## Hg₃C₂H₂ in I2₁3, no. 199
an optimally tuned hybrid (PBE-based) results
tuned fraction of short-range exact exchange: 29.9 %
position variance ⟨r²⟩ − ⟨r⟩² of the tuning Wannier function: 3.71 Å²

## NaCu₂InI₆ in C2, no. 5
an optimally tuned hybrid (PBE-based) results
tuned fraction of short-range exact exchange: 41.3 %
position variance ⟨r²⟩ − ⟨r⟩² of the tuning Wannier function: 2.31 Å²